Calculated properties

interstitial oxygen near the interface between amorphous HfO$_{2}$ and monolayer WS$_{2}$, 0.1 Å into the monolayer WS2 from interface 1, bonded to 1 S at charge 0, bonded to 1 H + 1 Hf at charge -2 | HSE06+D3(BJ) (remark: one site in one model; the defect moves or rebonds away from this site; this method missed its lab check) | thermodynamic charge transition level ε(0/-2) relative to the valence band maximum of monolayer WS$_{2}$ 1.12 eV | (0/-2) charge transition level relative to the monolayer WS$_{2}$ CBM, measured downward 0.95 eV | ε(0/-2) − E$_{VBM}$, a-HfO$_{2}$ 2.38 eV | E$_{c}$ − E(0/-2), amorphous HfO$_{2}$ 3.18 eV